First-principles data

## bare Cu(111), ordered monolayer of the alcohol C8H18O (R-OH → RO* + ½ H2, R = octyl)
optB88-vdW on rev-vdW-DF2 geometries results
remark: not checked against measurements; a small difference, which magnifies errors
grafting energy per additional molecule between grafting densities of 3.64 and 4.55 nm⁻² (negative = favourable): -1.0 eV
grafting energy per additional molecule between grafting densities of 4.55 and 5.21 nm⁻² (negative = favourable): -0.8 eV